First-principles data

Ir(CH2CHCH2)3* dissociation to Ir(CH2CHCH2)2(CH2CCH2)* + H* on CH2CHCH2/Ir(111) with 3.1 CH2CHCH2 species/nm², in-plane cell area 1.61 nm²
functional: RPBE//rev-vdW-DF2
remark: it binds differently on the clean surface
ΔΔE_TS (covered − clean, each vs. gas phase): 2.15 eV

AlN(10-10) with coadsorbed NH2 and H, one on each first-layer Al and N atom, respectively, surface N atom (bonded to 2 H and Al, and to Mg of the adsorbate; donating an H bond to N; level with the adsorbate-free surface's top heavy atom) beside the adsorbed product of the step N-H* + MgCp2 → N-Mg(C5H5)* + CpH, surface coverage 1.08 nm⁻²
functional: PBEsol ΔSCF on r2SCAN+rVV10 geometries
remark: its lab check passed, but had no case like this; the product may have lower forms
N 1s BE (vs. E_vac of the adsorbate-free surface, one-point calibration to experiment): 402.36 eV
N 1s relative binding energy (substrate line set to zero): 1.42 eV

Ce-substituted Pca2₁ Hf0.5Zr0.5O2, 12.5% of cation sites, film orientation (111), biaxial strain +2%, one Hf14Zr14Ce4O64 SQS, switching path: uniform, via Pbcm, oxygen through the cation planes
functional: r2SCAN+rVV10
mean anion displacement relative to the cations: 0.805 Å
effective charge of an anion over its travel: -2.04 e

Q³ α-cristobalite SiO2(101) surface (4.9 SiOH nm⁻²), band of the Si-O stretch of OH bonded to Si (mixed with the bend of OH bonded to Si; motion of the slab's own bonds; 10 modes per cell) at the reacting site before the step O-H* + HfCp2Cl2 → O-Hf(C5H5)2Cl* + HCl, in-plane cell area of 1.6 nm²
functional: r2SCAN+rVV10
remark: such values missed their lab check in r2SCAN+rVV10
harmonic frequency ω of the band's lowest-frequency mode: 888 cm^-1
harmonic frequency ω of the band's highest-frequency mode: 957 cm^-1
harmonic frequency (E ⊥ surface): 935 cm^-1
harmonic IR band position for light polarized parallel to the surface: 912 cm^-1

monoclinic hafnium dioxide (P21/c, monoclinic), complex of a F atom occupying an O lattice site and a Zr atom occupying a Hf lattice site, charge state +1, at the O site coordinated by 3 Hf at 2.04–2.14 Å
functional: r²SCAN
remark: such values missed their lab check
initial-state chemical shift of the oxygen 1s binding energy, referenced to the perfect lattice, for the atom with the higher value of 2 distinct kinds lying 3.2 Å from the centre of the defect: 0.37 eV
initial-state shift in O 1s core-electron binding energy (ΔCEBE) from its perfect-crystal value, for a single atom 3.6 Å from the defect center: 0.25 eV
initial-state O 1s core-level shift (CLS) in binding energy vs. pristine bulk, mean over 2 atoms 3.7 Å from the defect centre: 0.21 eV
initial-state shift in O 1s core-electron binding energy (ΔCEBE) from its perfect-crystal value, for a single atom 3.9 Å from the defect center: 0.25 eV
initial-state shift in O 1s core-electron binding energy (ΔCEBE) from its perfect-crystal value, for a single atom 4.1 Å from the defect center: 0.36 eV
initial-state shift in O 1s core-electron binding energy (ΔCEBE) from its perfect-crystal value, for a single atom 4.7 Å from the defect center: 0.31 eV

θ-Al2O3 (C2/m), Si on Al's site next to Si on Al's site, charge -1, spin 1/2, on the Al site with 4 O at a mean 1.77 Å and the Al site with 6 O at a mean 1.93 Å, about Cs symmetry, nucleus: O with 3 Al at 1.77 to 1.82 Å, 3.25 Å from the atom with the most spin
functional: HSE06
remark: this charge is never the stable one
p-orbital spin population in the atom's PAW sphere: 0.033 electrons

3R-molybdenum(IV) sulfide, Sr atom occupying a Mo lattice site
functional: r2SCAN+rVV10 with HSE06 band edges
ZPL energy for hole capture by the -2 charge state: 0.74 eV
Franck–Condon shift for hole capture at charge -2: 0.05 eV
full width at half maximum of the emission band at room temperature for hole capture at charge -2: 0.12 eV

ruthenium metal (P63/mmc, hexagonal), (0001) cleavage through a layer of substitutional Ta on Ru sites, Ta areal density 15.79 nm⁻², i.e. 1 per 2D primitive cell, uncharged cell, interlayer spacing 2.13 Å at the cut
functional: r²SCAN
remark: not checked against measurements; may be of another magnetic state
change in unrelaxed cleavage energy per Ta atom with respect to the pristine crystal: 0.00 eV
maximum traction under rigid separation: 38.8 GPa
peak traction change Δσ_max/σ_max,0 relative to the pure crystal: 0.5 %

SnO2(110) (rutile, P4_2/mnm, clean surface), etch step *OH + *OH → *O + H2O(g) (H2O forming from OH and a neighbouring OH; once the site has reacted with 2 HF), simulation cell of 1.29 nm²
functional: r2SCAN+rVV10
remark: sensitive to the slab's thickness; the initial surface may have a lower form
ZPE correction to Ea: -0.14 eV
zero-point vibrational energy correction to the reaction energy, products at infinite separation: -0.14 eV

wurtzite gallium(III) nitride (P63mc, hexagonal), Si atom occupying a N lattice site
functional: r2SCAN with HSE06 band edges
remark: an unsure finite-size correction; the host's gap may be too narrow; this method missed its lab check
(5+/3+) charge transition level above the VBM: 0.63 eV
(5+/3+) charge transition level below the CBM: 2.59 eV
(3+/+) charge transition level above the VBM: 0.74 eV
(3+/+) charge transition level below the CBM: 2.48 eV

borophosphosilicate glass with three B and two P to 14 Si (modelled as Si28B6P4O75), reaction B-O + H2S → B-SH + H-O of one molecule with one B-O bond, at one 1.37 Å bond picked for a low transition state, with the attacked B bonded to 3 O, and the leaving O to 1 B and 1 Si at an angle of 118° to the bond, with the molecule beside it, before it reacts
functional: r2SCAN+rVV10
remark: the glass is a bond-switching model
attacked-B Bader charge: 2.41 e
q_Bader(leaving O): -1.62 e
AIM charge on the sulfur atom from the reactant molecule: 0.09 e
QTAIM charge of the transferred H atom: -0.04 e

Cl-doped cubic SrTiO3 (Pm-3m) with 1.23% of the O sites substituted (6.2×10²⁰ cm⁻³), periodic neutral impurities, r2SCAN lattice of the undoped host
functional: r²SCAN
remark: the same calculation in HSE06 missed its lab check; forms that distort the whole host were lower
spin-orbit correction to the optical effective mass m*_opt in a rigid-band model of the pristine host at equal electron density: 2 %

the product complex of the gas-phase protolysis PtF6 + CH3SH → Pt(CH3S)F5 + HF, triplet
functional: PW6B95-D3(BJ)//ωB97X-D3(BJ)
remark: not checked against measurements; strong spin-orbit coupling is left out
enthalpy relative to the separated reactants at 298 K: -298.7 kJ mol⁻¹

first transition state in the aqueous cleavage of the Ta-N bond of TaO(OH)2-NHTaO(OH)2 (a cluster model of the oxidised surface of a nitride of Ta) by HO2⁻ (keeping its O-O bond), 3 further explicit waters, etchant at 1 mol/L, a path on which the metal first binds the new group; at this point: Ta-O forms
functional: B3LYP-D4/C-PCM
r(Ta–N_leaving): 2.199 Å
absolute value of the imaginary frequency: 70 cm^-1
Ta···O distance for the bond being formed: 3.285 Å
angle between the incoming and leaving groups at the reaction center: 87 °

cubic Y2O3 (Ia-3), Si on Y's site next to interstitial H, charge 0, on the Y site with 6 O at 2.28 Å, atom: O with 1 Si at 1.68 Å and 3 Y at 2.40 to 2.55 Å, 1.7 Å from the defect
functional: HSE06 ΔSCF on r2SCAN geometries
remark: such values missed their lab check
EB(O 1s) − EB(O 1s, perfect crystal): 1.36 eV

gaseous SeBr, name: selenium monobromide
functional: binary-encounter-Bethe (BEB) theory on G0W0 levels//ωB97X-D3(BJ)
remark: not checked against measurements
energy of the electron-impact ionisation cross-section maximum: 58 eV